Calculated properties

- sapphire (Al2O3), platinum substitutional on aluminum, net spin 0 μB at charge +1 and 1 μB at charge 0: DD-r2SCAN (remark: such values missed their lab check) vertical emission energy if radiative (electron capture at charge +1) 3.43 eV, vertical photoionization energy (electron release from charge 0) 6.94 eV, vertical emission energy if radiative (hole capture at charge 0) 3.21 eV, vertical photoionization energy (hole release from charge +1) 6.72 eV
- diamond cubic Si (Fd-3m), Au on Si's site next to interstitial vanadium (V, which isn't a vacancy), net spin 2 μB at charge 0 and 3 μB at charge -1: HISS (remark: such values missed their lab check) vertical emission energy if radiative (electron capture at charge 0) 0.39 eV, vertical photoionization energy (electron release from charge -1) 0.68 eV, vertical emission energy if radiative (hole capture at charge -1) 0.74 eV, vertical photoionization energy (hole release from charge 0) 1.03 eV
- HfZrO4 (Pc), vacancy of O next to interstitial H, on the O site with 1 Hf + 2 Zr neighbours at a mean 2.11 Å, net spin 1 μB at charge -2 and 0 μB at charge -3: HISS (remark: a lower electronic state was found; the host also self-traps holes; such values missed their lab check) vertical emission energy if radiative (hole capture at charge -3) 5.06 eV
- 4H-SiC, aluminum substitutional on silicon paired with a vacant silicon site, on the hexagonal site of Si and the quasi-cubic site of Si, net spin 1 μB at charge 0 and 2 μB at charge -1, in a metastable form at charge 0: hybrid DFT (HSE06) (remark: the same atoms are lower as another defect; may be a broken-symmetry spin state; the spin is unsure; the pair isn't bound at some charges; such energies were too low in their lab check) vertical emission energy if radiative (electron capture at charge 0) 2.22 eV, vertical photoionization energy (electron release from charge -1) 2.79 eV, vertical emission energy if radiative (hole capture at charge -1) 0.35 eV, vertical photoionization energy (hole release from charge 0) 0.92 eV
- beta-Ga2O3 (C2/m), nitrogen substitutional on oxygen paired with interstitial hydrogen, on the O site with 3 Ga neighbours at a mean 1.91 Å, net spin 1 μB at charge +3 and 0 μB at charge +2, in a metastable form at charge +2: DFT (r2SCAN) (remark: the pair isn't bound at some charges; such energies were too low in their lab check) vertical emission energy if radiative (electron capture at charge +3) 0.62 eV
- monoclinic ZrO2 (P21/c), tin substitutional on zirconium, net spin 1 μB at charge -1 and 0 μB at charge -2: HISS (remark: one charge is never the lowest (negative U); the host also self-traps holes; such values missed their lab check) vertical emission energy if radiative (hole capture at charge -2) 3.55 eV, vertical photoionization energy (hole release from charge -1) 5.97 eV
- monoclinic HfO2 (P21/c), Ca on Hf's site next to a vacancy of O, on the O site with 3 Hf neighbours at a mean 2.08 Å, net spin 0 μB at charge +2 and 1 μB at charge +1, in a metastable form at charge +1: DFT (r2SCAN) (remark: one charge is never the lowest (negative U); such energies were too low in their lab check) vertical emission energy if radiative (electron capture at charge +2) 0.59 eV
- diamond (C), vanadium on a lattice site, net spin 1 μB at charge 0 and 2 μB at charge -1: DFT (r2SCAN) (remark: such energies were too low in their lab check) vertical emission energy if radiative (electron capture at charge 0) 1.80 eV, vertical photoionization energy (electron release from charge -1) 1.89 eV, vertical emission energy if radiative (hole capture at charge -1) 2.47 eV, vertical photoionization energy (hole release from charge 0) 2.56 eV